Calculated properties

| formula | symmetry | system | measured | functional | remark | result |
|---|---|---|---|---|---|---|
| Ba$_2$MgAl$_7$ | P$\bar{4}$m2 | - | - | DFT (PBEsol) | - | calculated VBM–CBM gap 0.00 eV |
| MgLuPt2Al2 | P-3m1 | - | - | MACE-MPA-0 (machine-learned potential) | - | elastic stiffness coefficient c$_{44}$ 30.43 GPa; Poisson's ratio from the Hill-averaged bulk and shear moduli 0.323; aggregate compressional wave velocity V$_P$ 3.921 km/s; v$_t$ (polycrystal) 2.006 km/s; Debye characteristic temperature from elastic data 256.7 K |
| Ta2Mo3IrAl2 | P4mm | - | - | DFT (PBEsol) | - | volume per atom 15.5 Å³ per atom |
| Al3BN2Sb2 | P3m1 | - | - | r2SCAN+SOC | - | volume per atom 16.7 Å³ per atom |
| Zr$_2$P$_2$O | C2/m | (100) biaxial strain, ε = -3% | - | vdW-DF-cx | - | calculated VBM–CBM gap 0.00 eV |
| La$_6$AsP$_3$Se$_2$ | C2 | (100) biaxial strain, ε = +0.8% | - | PET-OMat-S (machine-learned potential) | without LO-TO splitting | maximum zone-center phonon frequency (no LO-TO splitting) 245 1/cm |
| Na$_2$AuBr | Fm$\bar{3}$m | - | - | PET-MAD-S 1.6 (machine-learned potential) | - | heat of formation -0.90 eV atom⁻¹ |
| Bi$_2$Se$_3$ | P2$_1$/m | (100) biaxial strain, ε = -1.5% | unstrained Bi2Se3 (R-3m): electronic permittivity 29 (in the basal plane, 298 K, from oscillator fit, free-carrier term separated, infrared reflectance) | DFT (PBEsol) | doubtful | orientationally averaged electronic relative permittivity ε$_r$,∞ 16.50; long-wavelength refractive index n$_∞$ averaged over polarisation directions 4.063 |
| CoCuSn$_8$ | C222 | keeping the CuPtSn$_8$ lattice | - | SevenNet-l3i5 (machine-learned potential) | without LO-TO splitting | maximum zone-center phonon frequency (no LO-TO splitting) 146 1/cm |
| CdHgS$_2$ | I$\bar{4}$2d | - | - | r2SCAN meta-GGA | - | lowest optical phonon frequency at Γ (imaginary shown as negative) 28.49 1/cm; κ$_L$,c(300 K) 1.179 W/(m·K) |
| Nb3Al5 | Fmm2 | - | - | HSE06 hybrid DFT | - | average DOS within approximately ±0.2 eV of the Fermi level 0.508 states/eV per atom |
| AgGeP | R3m | keeping the AuGeP lattice | - | PET-OMAD-S (machine-learned potential) | - | lowest optical phonon frequency at Γ (imaginary shown as negative) 41.87 1/cm |